First-principles data

- MnTiO4 (I-4m2, no. 119): DFT-HSE06 maximum absolute local magnetic moment on Mn (atomic-sphere integration) 2.63 μB
- Ba2Rh3AuSn4 (P-4m2, no. 115): DFT-r2SCAN reflection dip wavelength λ_dip 720 nm, reflectivity at the dip 57 %